Simulation summary

Calculations on a-Ti–Pb–O (27 at.% Ti, 9.5 at.% Pb and 63.5 at.% O) with r2SCAN (remark: a learned potential made the glass) yield a static dielectric constant ε0 of 31.9.